Task: estimate the LDA result for BiPbF₇ in P1̄ (remark: doubtful: it includes the strain energy of another functional's geometry).
Answer: heat of formation -2.05 eV/atom

Task: estimate the SCAN result for Y₂Pb in P4/nmm (remark: doubtful: it includes the strain energy of another functional's geometry).
Answer: heat of formation -0.68 eV/atom